MgPbSn<sub>2</sub>Te<sub>4</sub> in Cmmm, orthorhombic by GAM => energy per atom referenced to the P2/m atomic arrangement -13.72 meV/atom